DFT (r2SCAN) run on tetragonal tungsten phosphide(112) [No. 109] finished: E_surf = 1.70 J m-2
DFT (r2SCAN) run on monoclinic Cu11Zn3GeS15(11-1) [No. 8] finished: E_surf = 0.61 J m-2